Calculated properties

[DFT-r2SCAN] GaP (gallium phosphide), complex of N incorporated on the P sublattice and Cd incorporated on the Ga sublattice, charge -1, C3v symmetry, atom: the defect's N, with 3 Ga and 1 Cd as neighbours: Einstein wavenumber ν̃_E in the stiffest direction with the remaining atoms held fixed = 526 cm^-1, single-atom vibrational frequency along the axis of intermediate stiffness with all other atoms frozen = 526 cm^-1, Einstein-oscillator wavenumber ν̃_E for one atom vibrating along its axis of smallest force constant in an otherwise rigid lattice = 423 cm^-1
[HSE06 on r2SCAN geometries] rutile GeO2 (P42/mnm) containing 1.5×10²¹ cm⁻³ substitutional W on Ge sites (4.17% site fraction), neutral dopants repeated periodically, r2SCAN lattice constants of the undoped host, site symmetry mmm (D_2h), SOC neglected (remark: not checked against measurements; another form is close in energy, and other methods may prefer it): theoretical mean position of the lowest impurity band in the majority spin channel within the gap above E_VBM = 1.98 eV, theoretical onset of the lowest majority-spin impurity band in the gap relative to E_VBM = 1.97 eV, theoretical E_top − E_VBM of the lowest majority-spin in-gap impurity band = 1.99 eV, filling fraction of the lowest in-gap impurity band in the majority spin channel = 100 %, PDOS weight on W of the lowest majority-spin in-gap impurity state = 78 %, share of the lowest majority-spin impurity band in the gap residing on W's neighboring atoms = 7 %
[DFT-r2SCAN] indium gallium oxide (amorphous, 3 In per 1 Ga), In atom (with a share of the trapped electrons; neighbours O at 2.13, 2.14 and 2.24 Å; nearest metal In at 2.78 Å; 1.3 Å from the defect) at an O vacancy with one H 2.3 Å away (charge -1; as H on metal; the missing O was bonded to 3 In; the metals nearest to the vacant site are In at 1.3 Å, In at 2.0 Å, In at 2.5 Å, In at 3.7 Å and In at 3.8 Å) (remark: not checked against measurements; a learned potential made the glass; the structure isn't a minimum in HSE06; it may ionize in a larger cell; metals trap two of the electrons, and in HSE06 such forms are almost never as stable as charge +1; without the cell's charged background, about 0.2 eV higher per unit of positive charge; with the core hole its sign may differ): In 1s BE shift (initial state only) vs. mean In BE of the defect-free film = 0.40 eV, initial-state contribution to the In 1s binding energy shift, referenced to the same atom with no defect present = 0.72 eV
[r2SCAN+rVV10//rev-vdW-DF2] transfer of CdBr2 from the crystal to the gas phase, layered crystal, P63mc, 2 formula units in the primitive cell (remark: the same calculation in rev-vdW-DF2 missed its lab check on differences between like compounds): magnitude of the static lattice energy (vibrations neglected) = 180.2 kJ mol⁻¹, solid-to-gas enthalpy change at 298 K = 176.7 kJ mol⁻¹
[harmonic transition-state theory on rev-vdW-DF2] reaction Rh(cyclo[CH2CH2CHCHCH2CHCHCH])(Cp)* → Rh(Cp)* + cyclo[CH2CH2CHCHCH2CHCHCH]* on Rh(100) (remark: this method missed its lab check on barriers; an adsorbate's ring lies on the surface, and has nearly left its metal; close to its periodic image, so may depend on the cell's size; DFT didn't follow the whole path; an earlier saddle may be higher): log10 of the forward rate constant in s⁻¹ at 200 °C = 7.0, log10 of the forward rate constant in s⁻¹ at 300 °C = 7.9, log10 of the forward rate constant in s⁻¹ at 400 °C = 8.6
[LAK on r2SCAN geometries] amorphous oxide with a metal composition of In:Ga:Zn = 3:2:1, Ga atom (bonded to 5 O at 1.87 to 2.21 Å), defect-free quenched configuration #4 (remark: such values missed their lab check; a learned potential made the glass): C_Q(⁷¹Ga) = 17.4 MHz
[RPBE at r2SCAN's lattice] rhombohedral perovskite LAO, complex of H at an interstitial site and Sr incorporated on the La sublattice, charge 0, C1 symmetry, local vibrational mode: the highest of 3, mainly a stretch of O-H (remark: rough, as the stretch pulls hard on its neighbours): harm. freq. = 3175 cm^-1
[DD-PBE0 on HSE06 geometries] rutile tin dioxide, complex of F incorporated on the O sublattice and Al incorporated on the Sn sublattice, charge +1, spin 1/2, about Cs symmetry, nucleus: O with 1 Al at 1.93 Å and 2 Sn at 2.09 to 2.11 Å, 2.66 Å from the atom with the most spin, mean of 2 alike: ¹⁷O isotropic hyperfine coupling constant = -7.95 MHz, A_dip(¹⁷O) (A∥ = A_iso + 2A_dip) = -8.74 MHz, nuclear quadrupole coupling constant of ¹⁷O = 5.85 MHz, Voronoi spin population of the atom = 0.049 electrons
[LDA on r2SCAN+rVV10 geometries] vacuum-separated HfO2 (010) slab containing 2 cation planes and constructed from the non-centrosymmetric orthorhombic structure (space group Pca2_1), polar axis: c, surface substitution: one O by 2 F, substitutions per face: 2, cell area: 26 Å² (remark: not checked against measurements; the bare film is only metastable; it may have no barrier to the lower form; only metastable): E(products) − E(reactants) per O replaced by 2 F when the clean slab reacts with HF and liberates H2O = -2.409 eV
[DFT-PBEsol] 2H-molybdenum disulphide, complex of N incorporated on the S sublattice and N incorporated on the S sublattice, 2H polytype, at the measured lattice, charge 0, D3h symmetry, local vibrational mode: the highest of 4, mainly a stretch of N-N (remark: the structure may be metastable in r2SCAN): harm. freq. = 789 cm^-1
[harmonic transition-state theory on optB88-vdW//rev-vdW-DF2] bond-breaking step HCOOH* → CHOH* + oxygen adatom on molybdenum (110) with a preadsorbed PF3 density of 3.6 nm⁻², slab area 1.12 × 10⁻¹⁴ cm² per cell (remark: the same calculation in rev-vdW-DF2 missed its lab check on clean surfaces' barriers; any barrier to entering the layer is left out): log10 of the reactive sticking coefficient at 300 °C, neglecting site blocking by the layer = 0.0
[ωB97X-D3(BJ)] the transition state of the gas-phase ligand exchange Ti(N(CH3)2)4 + BCl3 → Ti(N(CH3)2)3Cl + BCl2N(CH3)2, singlet path: absolute frequency of the imaginary mode = 108 cm^-1, net Hirshfeld charge on the first reactant moiety = 0.21 e
[HSE06 at r2SCAN's lattice] GaN (gallium nitride), complex of P incorporated on the N sublattice and Mn incorporated on the Ga sublattice, trigonal C_3v center, charge q = 0: phosphorus–manganese bond distance in the defect center = 2.234 Å
[r2SCAN+rVV10] rutile-structured TiO2 with 2 aluminum substituted for titanium and 1 missing oxygen atom per 8 formula units, coherent (110) epitaxy on MoO2, most stable of the configurations tested, P1, ideal rutile setting with a ≤ b (remark: not checked against measurements; the film keeps a shear from its dopants' order): a = 4.717 Å, b = 4.718 Å, lattice parameter c = 2.781 Å
[LAK on r2SCAN geometries] gallium zinc oxide (amorphous, 1 Ga per 5 Zn), O atom (bonded to 1 Ga and 3 Zn; 3.80 Å from the defect) at an O vacancy (charge +2; the missing O was bonded to 1 Ga and 2 Zn; nearest metals Zn at 2.2 Å, Zn at 2.3 Å, Ga at 2.7 Å, Ga at 3.1 Å and Zn at 3.3 Å) (remark: such values missed their lab check; a learned potential made the glass; includes a lasting rearrangement of the glass): ¹⁷O quadrupole coupling C_Q (eQV_zz/h) = 2.32 MHz
[DFT-r2SCAN] amorphous oxide with a metal composition of In:Ga:Zn = 1:3:6, O atom (bonded to 2 Ga and 1 Zn; 3.57 Å from the defect) at an O vacancy (charge 0; the missing O was bonded to 2 Ga and 1 Zn; nearest metals Ga at 1.0 Å, Ga at 2.0 Å, Zn at 2.4 Å, Zn at 3.1 Å and Zn at 3.6 Å) (remark: not checked against measurements; a learned potential made the glass; with the core hole its sign may differ): O 1s BE shift (initial state only) vs. mean O BE of the defect-free film = -0.08 eV, initial-state contribution to the O 1s binding energy shift, referenced to the same atom with no defect present = 0.06 eV